Computed values

* hexagonal CsRbMg₂Cl₆ (space group P6̄m2, hexagonal): PET-OMAD-S (machine-learned potential) average volume per atom 26.9 Å3/atom
* orthorhombic SiGeO₄ (space group C222₁, orthorhombic): PBEsol average volume per atom 14.5 Å3/atom
* rhombohedral Bi₂Te₂Se (space group R3̄m, rhombohedral): PET-OMat-S+D3(BJ) (machine-learned potential) average volume per atom 31.6 Å3/atom
* hexagonal YGaPb (space group P6̄2m, hexagonal): SevenNet-0 (machine-learned potential) average volume per atom 25.1 Å3/atom